{"compound": "Sc4Ru3Ir", "space_group": "Im-3m, cubic", "method": "r2SCAN", "formation energy per atom [eV atom⁻¹]": -0.74}